First-principles data

At the HSE06 level, a (111)-oriented surface of monoclinic Y$_{2}$CoF$_{8}$ (yttrium cobalt fluoride) in C2/m, no. 12 (terminated by 2 F over F, from the bulk band edges) shows an electron affinity χ of 2.48 eV.
At the HSE06 level, the (001) triclinic ordered Ba$_{0.5}$Ca$_{0.5}$O$_{2}$ surface in P$\bar{1}$, no. 2 (terminated by CaO$_{2}$ over O, from the bulk band edges) shows an electron affinity χ of -0.10 eV.